Formula; Case; Functional; Remark; IIR per cell (E ⊥ surface) [km/mol]
(1̄11) facet of monoclinic HfO₂ hydroxylated to 2.3 terminal and 2.3 bridging OH sites per nm²; "band of the symmetric W-F stretch of F bonded to W (mixed with the bend of OH bonded to two Hf; one mode per cell) at the reacting site after the step O-H* + WF6 → O-WF5* + HF, 1.3 nm² per periodic cell"; DFT (PBEsol); "not checked against measurements; the product may have lower forms"; 55